{"compound": "B2PSb", "space_group": "R3m", "system": "-1.5% uniaxial strain along [0001]", "method": "MACE-MPA-0 (machine-learned potential)", "E_strain [meV/atom]": 2.167, "uniaxial stress σ (positive in tension) [GPa]": -3.010}
{"compound": "BeZnS2", "space_group": "R3m, No. 160", "system": "ε = +1.5% along [0001], all other strain components zero", "method": "PBEsol", "E_strain [meV/atom]": 1.886, "uniaxial stress σ (positive in tension) [GPa]": 2.613}